Calculated properties

a collision-limit estimate on ωB97M(2)//PBE0-D3(BJ) run on the gas-phase reaction Fe(tfac)3 → Fe(tfac)2 + tfac, tfac: trifluoroacetylacetonato (remark: not checked against measurements; a ground state's spin is unsure) finished: upper bound on log10(k∞/s⁻¹) at 200 °C = -3.1, upper bound on log10(k∞/s⁻¹) at 300 °C = 1.1, upper bound on log10(k∞/s⁻¹) at 400 °C = 4.0
ωB97X-D3(BJ) run on encounter complex for gas-phase conversion of MoCl5 and SiH(CH3)3 into MoHCl4 and SiCl(CH3)3 by ligand exchange, doublet finished: ΔS with respect to the free reactants at 298 K and 1 bar = -161.4 J/(mol K), Mo–Si distance for the extra bond between the two reactants = 3.39 Å, MBO of the extra Mo–Si bond between the two reactants = 0.15, Hirshfeld charge of the first reactant fragment = -0.14 e, excess of spin-up over spin-down electrons on the first reactant's atoms = 1.00
r2SCAN+rVV10 run on a-Si3N4 slab terminated by NH2 (4.3 nm⁻²) and NH (4.3 nm⁻²), bis(ethylbenzene)molybdenum adsorbed on a full inhibitor layer of acetylacetone (enol) (bound by Hacac + NH2* → C5H7O2* + NH3; 3.4 per nm²), less one molecule per cell,, 1.16 nm² cell (remark: not checked against measurements; crowded by its periodic images; one patch of a glass that a learned potential made; the slab has a lower form) finished: energy change on adsorption of the intact molecule (negative if bound) = -0.94 eV
ωB97M-V/SMD//B3LYP-D4 with no outer waters run on [Cu(C2HO4)(H2O)5]+ in aqueous media, octahedral, doublet, ligand bound by 1 carboxyl O, protonated at carboxyl O; ligand, in any protonation state: oxalate finished: Cu partial atomic charge (IAO) = 1.45 e, intrinsic atomic orbital charge on the oxalate ligand = -0.76 e, average IAO charge per water ligand = 0.06 e, IAO partial charge of the most positively charged hydrogen atom = 0.439 e, Cu spin population = 0.80
optB88-vdW//rev-vdW-DF2 run on atomic H adsorbed on Ni/Si-terminated NiSi(111) precovered with 10.4 O per nm², 1.16 nm² cell (remark: the same calculation in rev-vdW-DF2 missed its lab check on clean surfaces; the surface itself rearranges; the layer rearranges into a lower form than its reference; the layer has a lower arrangement that the search missed; the search may have missed a lower arrangement of the layer; may include a further rebuilding of the surface) finished: energy of formation from H2(g) = -0.32 eV, ΔΔE_ads vs. clean surface (positive = weaker binding) = 0.29 eV
r2SCAN-D4/SMD//B3LYP-D4 with 12 explicit outer waters run on ligand substitution [Ru(HO2)(H2O)5]²⁺ + HO2⁻ ⇄ [Ru(HO2)2(H2O)4]⁺ + H2O in aqueous medium, ligand, in any protonation state: peroxide (remark: the same calculation in ωB97M-V/SMD missed its lab check; the method's mean absolute error on like measurements is 1.9 log units) finished: log10 of the complex formation constant at 25 °C = 12.3
PBEsol on r2SCAN geometries run on orthorhombic Hf0.5Zr0.5O2 between W(001) electrodes, model's only O atom bonded to one W and one Zr in the orthorhombic Hf0.5Zr0.5O2 in a stack (remark: atoms' shifts narrowly missed their lab check; one small model of the interface; the shift's zero is unsure by a few tenths of an eV) finished: initial-state O 1s binding-energy shift (relative to the mean line 3 to 5.5 Å from the metal in the orthorhombic Hf0.5Zr0.5O2) = 0.22 eV
scalar-relativistic r2SCAN run on isolated system of one neutral phosphorus atom and one neutral copper atom, lowest electronic state found, relative to the separate atoms (remark: not checked against measurements) finished: E_int at R = 0.5 Å = 838.0 eV, E_int at R = 0.6 Å = 485.2 eV, E_int at R = 0.7 Å = 274.9 eV, E_int at R = 0.8 Å = 155.8 eV, E_int at R = 0.9 Å = 91.45 eV, E_int at R = 1 Å = 55.68 eV
RPBE//PBE0-D3(BJ) run on the gas-phase reaction Al(C2H5)2(dmap) → AlH(C2H5)(dmap) + C2H4, dmap: 1-dimethylamino-2-propoxide (remark: the same calculation in ωB97M-V missed its lab check) finished: reaction enthalpy ΔrH at T = 298 K = 86.6 kJ/mol
r2SCAN meta-GGA run on nitrogen dangling bond (two silicon neighbors) with added hydrogen close to the interface between Si2N2O and (001) silicon, 3.2 Å into the amorphous Si2N2O from interface 2 (remark: one site in one model; a lower structure may be missing; not checked against measurements) finished: energy required to remove H as a free atom with EF at the top of the Si valence band = 4.70 eV, binding energy relative to an isolated H atom with the Fermi level at Si midgap (positive = bound) = 4.32 eV, H detachment energy to a free atom (electron chemical potential at the Si conduction band bottom, positive if bound) = 3.94 eV
harmonic transition-state theory on RPBE//rev-vdW-DF2 run on HCHO_ads → HCO_ads + H_ads on silicon-terminated tetragonal MoSi2(112) finished: log10(k1/s⁻¹), forward step, T = 200 °C = 1.0, log10(k1/s⁻¹), forward step, T = 300 °C = 3.1, log10(k1/s⁻¹), forward step, T = 400 °C = 4.6, log10 of the reverse rate coefficient in s⁻¹ per surface site at 300 °C, for unit coverages of the reacting species = 4.8, log10 of the fraction of gas-phase collisions with the surface that lead to reaction at 300 °C = -4.6
DD-PBE0 run on N on O's site in amorphous InGaZnO4 of low density (5.53 g/cm³), at an O site originally bonded to Ga at 1.86 Å, Zn at 1.96 Å, In at 2.11 Å (remark: a learned potential made the glass; not checked against measurements, and a related check on crystals missed; a single hole may be bound too weakly; one site in one model) finished: Ec − ε(0/+1) = 1.43 eV, Ec − ε(-1/0) = 1.25 eV, ε(0/+1) − Ev = 2.35 eV, ε(-1/0) − Ev = 2.53 eV
LAK on r2SCAN geometries run on amorphous In-Ga-Zn oxide (In:Ga:Zn = 1:1:4), O atom (of a hydroxyl; neighbours Zn at 1.96 Å (which has 4 O), Zn at 1.99 Å (5 O), In at 2.21 Å (4 O); H at 0.979 Å; 0.98 Å from the defect) at interstitial H (charge -1; as a hydroxyl; nearest metals Zn at 2.4 Å, Zn at 2.6 Å, Zn at 2.6 Å, Ga at 2.7 Å and In at 2.7 Å) (remark: such values missed their lab check; a learned potential made the glass; the structure isn't a minimum in HSE06; it may ionize in a larger cell; metals trap two of the electrons, and in HSE06 such forms are almost never as stable as charge +1) finished: ¹⁷O quadrupolar coupling constant C_Q = -5.29 MHz, ηQ = 0.07
HSE06 hybrid DFT run on N on S's site in free-standing monolayer MoSSe (Janus 2H) (remark: a charge is only barely stable) finished: highest thermodynamically stable charge state = 1 e, lowest accessible stable charge state q = -1 e
r2SCAN+rVV10 run on fluorinated wurtzite ZnO(10-10) with 11.9 F/nm², top Zn atom (originally bonded to 4 F and 1 O) carrying 2 THF, 1.34 nm² cell (remark: the surface is metastable, as it has a lower form) finished: Bader charge of the Zn atom = 1.44 e, sum of the Bader charges of the ligands = 0.19 e, displacement of the Zn atom away from the surface = 1.50 Å, shortest bond length between the Zn atom and the surface = 2.01 Å, residual coordination number of the Zn atom to the surface = 3
rev-vdW-DF2 run on Hf(N(CH3)2)2Cp adsorbed on Si-terminated HfSi(210) (axes b < c < a) finished: longest C-C bond length in the adsorbate = 1.42 Å
PBE0-D3(BJ)//ωB97X-D3(BJ) run on the gas-phase dissociative ionization e⁻ + IF2 → IF + F⁺ + 2 e⁻ (remark: not checked against measurements) finished: Eth (thermochemical, 0 K) = 19.57 eV
r2SCAN meta-GGA run on hexagonal ZnO (P63mc) with Sb substituting for 6.25% of the Zn atoms (2.6×10²¹ cm⁻³), periodic array of neutral dopants, at the undoped r2SCAN lattice, site symmetry 1, no spin-orbit coupling (remark: not checked against measurements; another form is close in energy, and other methods may prefer it; the mass is rough, as the band is strongly mixed) finished: Fermi velocity relative to that of the undoped band, corrected for supercell zone folding = 0.79
r2SCAN meta-GGA run on 4H-silicon carbide, O–Si defect pair (O_i–Si_C), 4H polytype, charge 0, C1 symmetry, local vibrational mode: the 2nd highest of 3 found about its light atoms, an asymmetric Si-Si-Si stretch, in a phonon gap (remark: its lab check passed, but had no case like this; the structure changed as it relaxed) finished: harmonic vibrational frequency shift on substituting ³⁰Si for the defect's ²⁸Si = -10.6 cm⁻¹, isotope shift of the harmonic wavenumber (³⁰Si in place of ²⁸Si at a Si 2.13 Å from the defect's Si) = -5.7 cm-1
HSE06 on r2SCAN geometries run on amorphous In-Ga-Zn oxide (In:Ga:Zn = 3:1:2), In atom (bonded to 5 O; 3.24 Å from the defect) at an O vacancy (charge +2; the missing O was bonded to 3 In and 1 Zn; nearest metals In at 2.4 Å, In at 2.4 Å, In at 2.4 Å, Zn at 2.9 Å and In at 3.2 Å) (remark: such values missed their lab check, which had only other elements; a learned potential made the glass) finished: ¹¹⁵In C_Q = -176 MHz
r2SCAN+rVV10 on rev-vdW-DF2 geometries run on anatase-type TiO2 with a clean exposed (101) plane, ordered monolayer of the thiol C12H26S (R-SH → RS* + H*, R = dodecyl, H* on a surface anion), 5.17 molecules per nm², 2 per cell (remark: this kind of calculation missed its lab check; such changes were mostly too negative; protons moved, so the layer isn't quite the equation's product) finished: change in work function after coating, taken as the vacuum-level step with band bending neglected = -1.26 eV
harmonic transition-state theory on optB88-vdW//rev-vdW-DF2 run on loss of one H atom from adsorbed SiH2Br to the Mo(110) surface, leaving SiHBr* and H* (remark: the same calculation in rev-vdW-DF2 missed its lab check on barriers) finished: log10(k1/s⁻¹), forward step, T = 200 °C = 12.5, log10(k1/s⁻¹), forward step, T = 300 °C = 12.6, log10(k1/s⁻¹), forward step, T = 400 °C = 12.8, log10 of the reverse rate coefficient in s⁻¹ per surface site at 300 °C, for unit coverages of the reacting species = 8.2
rev-vdW-DF2 on r2SCAN+rVV10 geometries run on amorphous SiCN:H with a hydrogen content of 39 at.% (simulation cell Si36N22C28H54), reaction Si-CH3 + H2S → Si-SH + CH4 of one molecule with one Si-CH3 bond, at one 1.88 Å bond picked for a low transition state, with the attacked Si bonded to 1 N and 3 C, and the leaving C to 3 H and 1 Si at angles of 106°, 112° and 116° to the bond (remark: not checked against measurements; the glass is a bond-switching model) finished: pre-reactive complex energy relative to the separated reactants (free molecule and empty glass) = -0.38 eV
r2SCAN-D4//ωB97X-D3(BJ) run on gas-phase ion-pair formation e⁻ + Ir(C5Me5)(CO) → Ir(CO)⁻ + C5Me5⁺ + e⁻ (remark: not checked against measurements; a ground state's spin is unsure) finished: Eth (thermochemical, 0 K) = 8.65 eV